ordered Cd0.25Mg0.25Zn0.5S0.75Se0.25 (Cm) by DFT-LDA (remark: doubtful: it includes the strain energy of another functional's geometry) => formation energy referenced to the R3m phases of CdZn3S3Se and CdMg3S3Se 5.658 meV per atom